Computed values

Calculations on the etch step (*O)3GeF + HF(g) → (*O)2GeF2 + *OH (HF breaking the Ge-O back bond; Ge in place of the reacting Si atom) on SiO2(101) surface in the α-cristobalite phase with a silanol number of 4.9 OH/nm² (single silanols) (1.63 nm² cell) with r²SCAN+rVV10 (remark: charges from the smooth valence density) yield a total Bader charge Q of the gas-derived atoms in the TS structure of -0.06 e and a total QTAIM charge of the gas-derived atoms with the reaction products adsorbed of -0.02 e.